Task: estimate the HSE06 on r²SCAN geometries result for a Ga atom (bonded to 4 O; 2.51 Å from the defect) at an O vacancy (charge +2; the missing O was bonded to 3 Ga; nearest metals Ga at 2.2 Å, Ga at 2.4 Å, Ga at 2.5 Å, Ga at 2.5 Å and Ga at 2.8 Å) in a-GaZnO (Ga:Zn = 5:1) (remark: such values missed their lab check; a learned potential made the glass; includes a lasting rearrangement of the glass).
Answer: ⁷¹Ga NMR quadrupolar coupling parameter C_Q -22.4 MHz

Q: What does LAK on r²SCAN geometries give for InAs (F-43m) with F on 3.12% of the As sites (5.6×10²⁰ cm⁻³) (periodic array of neutral dopants, at the undoped r2SCAN+rVV10 lattice, site symmetry mm2, no spin-orbit coupling) (remark: not checked against measurements)?
A: The dopant-induced shift of the lowest CBM sublevel is -1.368 eV, the unfolded spectral weight of the lowest component of the split conduction band minimum is 11 %, the dopant-induced shift of the second-lowest CBM sublevel is 0.246 eV and the spectral weight of the second-lowest sublevel of the split CBM is 76 %.

Q: What does DD-r²SCAN + one-dimensional multiphonon theory with HSE06 coupling give for mercury at the aluminum position (Hg(Al)) in alpha-Al₂O₃ (space group No. 167) (total magnetic moment 1 μB for q = 0 and 0 μB for q = -1) (remark: from an extrapolated curve; other routes probably dominate; such values missed their lab check badly, and real capture can be far faster)?
A: The direct NMP hole capture cross section, 300 K, charge state -1 is 3.5e-21 cm².

Q: What does LAK with a full core hole on r²SCAN geometries give for an O atom (neighbours Zn at 2.02 Å (which has 4 O), In at 2.20 Å (6 O), In at 2.20 Å (5 O), In at 2.34 Å (6 O)) in amorphous In-Zn oxide (In:Zn = 2:1) (defect-free, quenched sample 6, 1 eV broadening, energy scale calibrated to ZnO's measured peak) (remark: such values missed their lab check; a learned potential made the glass)?
A: The oxygen K-edge XAS onset (0.25 Mb cross-section threshold) is 531.30 eV, the intensity-weighted mean energy of the O K-edge absorption (528–548 eV) is 537.97 eV, the energy of the 1st of 3 peaks in the oxygen K-edge X-ray absorption spectrum is 533.9 eV, the O K-edge absorption peak energy (2nd of 3 peaks) is 536.8 eV and the energy of the 3rd of 3 peaks in the O K-edge XAS spectrum is 538.8 eV.

Task: estimate the r²SCAN+rVV10 result for a Si atom (in Cl3Si; bonded to 3 Cl, and to Mg of the surface) of the adsorbed product of the step Si2Cl6 → SiCl3* + SiCl3* (SiCl3 = trichlorosilyl) on bare MgO(100) (coverage 0.71 per nm²) (remark: the product may have lower forms).
Answer: minimum Si–Cl bond length 2.11 Å, largest bonded Si–Cl distance 2.19 Å, Si–Mg bond length to the surface 2.82 Å and perpendicular height above the outermost heavy atom of the adsorbate-free substrate 2.8 Å

Q: What does r²SCAN+rVV10 give for one O₂ molecule on free-standing monolayer h-BN with a ten-atom, two-ring pore whose 8 edge atoms are each terminated by one H (the relaxed defect's two sides differ, and one is called the upper, chemisorbed) (remark: bonds of the sheet break open; the molecule pulls one of the sheet's atoms from its place; one such state, which may not be the lowest)?
A: The intramolecular O–O distance is 1.455 Å, the maximum atomic displacement in the sheet is 2.06 Å and the net magnetic moment is 0.00 μ_B.

Q: What does r2SCAN give for an O atom (bonded to 3 In and 1 Zn; 3.62 Å from the defect) at an O vacancy (charge +2; the missing O was bonded to 4 In; nearest metals In at 2.0 Å, In at 2.2 Å, In at 2.3 Å, In at 2.3 Å and Ga at 3.4 Å) in In-Ga-Zn oxide (amorphous, 10:1:1 metal atomic ratio) (remark: such values missed their lab check; a learned potential made the glass; the sign means little, as η is near 1)?
A: The C_Q (e²qQ/h) of ¹⁷O is 2.80 MHz and the quadrupole asymmetry parameter η is 0.96.

Task: estimate the DD-PBE0 on HSE06 geometries result for osmium at the hafnium position (Os(Hf)) in monoclinic HfO₂ (space group No. 14) (charge 0, spin 1, about C1 symmetry, nucleus: Hf with 7 O at 2.04 to 2.29 Å, 3.35 Å from the atom with the most spin, mean of 2 alike).
Answer: site spin magnetisation (Voronoi-cell integration) 0.002 electrons

Q: What does r²SCAN+rVV10 give for polar orthorhombic (Pca21) HfO2 with Sc on 3.12% of the cation sites and H on 1.56% of the anion sites (stress-free, one quasi-random Hf31ScO63H cell, uniform polarization reversal with the polar and spacer layers swapping roles) (remark: another path to the same state is lower)?
A: The cell volume per cation at the saddle point is 35.14 Å³ and the calculated VBM–CBM gap (at the transition state) is 5.16 eV.

Q: What does DD-PBE0 on HSE06 geometries give for cadmium at the gallium position (Cd(Ga)) in beta-Ga₂O₃ (space group No. 12) (charge +1, spin 1, on the Ga site with 6 O at a mean 2.00 Å, about Cs symmetry, nucleus: Ga with 4 O at 1.82 to 1.88 Å, 1.88 Å from the atom with the most spin, mean of 2 alike)?
A: The ⁶⁹Ga quadrupole coupling constant is 18.2 MHz and the site spin magnetisation (Voronoi-cell integration) is -0.004 electrons.

Q: What does CCSD(T)//ωB97X-D3(BJ) give for e⁻ + BCl₂(acetylacetonate) → BCl₂⁺ + acetylacetonate + 2 e⁻ in the gas phase (acac: acetylacetonato) (remark: not checked against measurements)?
A: The thermochemical threshold at 0 K is 13.08 eV.

Task: estimate the r²SCAN on r²SCAN+rVV10 geometries result for a B atom (in a molecule with no bond to the surface; bonded to 3 O) of intact adsorbed B(OEt)3 on α-cristobalite SiO2(101) with 4.9 single silanols per nm² (coverage 0.61 per nm²).
Answer: net Bader charge of the boron atom in the ground state 2.36 e, QTAIM charge of B in the presence of the core hole, including the hole's charge 2.08 e and number of electrons gained by the adsorbate on core-hole formation from Bader analysis, which overestimates the charge transfer 0.08

Q: What does rev-vdW-DF2//r²SCAN+rVV10 give for the ligand transfer F* + HBr → Br* + HF, which hands Br to a top In atom (originally bonded to 3 O and 3 F) on fluorinated bixbyite In2O3(111), with 3.4 F per nm² (1.78 nm² cell) (remark: r2SCAN+rVV10 missed its lab check on barriers; a barrierless path may exist; a more strongly bound state lies off this path; the reagent may bind far more strongly at the surface's O)?
A: The maximum energy climb along the path through desorption, from any state to a later one is 0.48 eV.

Task: estimate the optB88-vdW//rev-vdW-DF2 result for the reaction CCHCHCC* → CHCHC* + C2* on Al/Cu-terminated η2-CuAl(001) (axes b < c < a) (remark: not checked against measurements).
Answer: Δ_rE for separately adsorbed species 1.21 eV

Task: estimate the PBEsol result for the band of the bend of GeH bonded to three Ge (2 modes per cell) at the reacting site after the step AsH3(g) → AsH2* + H* (at the two atoms of one dimer (bare Ge and bare Ge)) on clean Ge(001)-2×1 (2.6 nm² cell) (remark: not checked against measurements; the product may have lower forms).
Answer: out-of-plane IR intensity per cell 0.6 km/mol

Task: estimate the RPBE//r²SCAN+rVV10 result for the etch step (*Si)2(*SiH)SiH → the surface without it + SiH2(g) (SiH2 leaving, with its neighbour's H) on H-Si(100) surface (2×1, 1 H on each dimer atom) (in-plane cell area of 1.18 nm²) (remark: r2SCAN+rVV10 missed its lab check on desorption; for the first to leave a perfect terrace).
Answer: reaction energy for infinitely separated products 5.69 eV